Computed values

Calculations on Cs2CuAuBr6 (I4/mmm) with PET-OMAD-S+D3(BJ) (machine-learned potential) yield an elastic stiffness c44 of 8.96 GPa, a Poisson's ratio (Voigt–Reuss–Hill average) of 0.254, a polycrystalline longitudinal sound velocity of 2.583 km s⁻¹, a shear sound speed (polycrystalline) of 1.483 km s⁻¹ and a Debye temperature from elastic constants of 159.8 K.

With PET-MAD-S 1.6 (machine-learned potential), we obtain for neutral Sc on the Ba site in Pt2Sc2Ba (I4/mmm) (25-atom cell, from the pure elements) an energy of formation of 0.91 eV.

With r2SCAN+rVV10, we obtain for Sn at the Ru position in RuLaBa2O6 (R-3) (1 in 4) (remark: not the ground state) a total magnetic moment per cell of 8 μ_B and a largest local magnetic moment (spin contribution) of 1.615 μ_B.

Calculations on the (110) surface of AlCuNiIr (F-43m) (8.2 Å film) with HISS yield a work function Φ of 4.91 eV.

Calculations on a neutral Rh-site vacancy in Cd5Rh2 (Pbam) (28-atom cell, Rh-rich) with PET-OMat-S (machine-learned potential) yield an energy of formation of 0.79 eV.

With WC, we obtain for the (001) surface of SrBa (I4_1/amd) (9.6 Å film) a work function Φ of 0.88 eV.

Calculations on Co at the Ir position in BiIrTi6 (Pm-3) (1 in 4) with r2SCAN yield a substitution energy E_sub of 2.36 eV.

With PET-OMAD-S (machine-learned potential), we obtain for SrLa2Ag (P4mm) (remark: doubtful: it relaxed to a cell whose proportions differ from the given one's by over 8%) an elastic stiffness c11 of 43.06 GPa, an elastic stiffness c12 of 22.99 GPa, an elastic stiffness c13 of 20.65 GPa, an elastic stiffness c33 of 24.83 GPa and an elastic stiffness c44 of -2.79 GPa.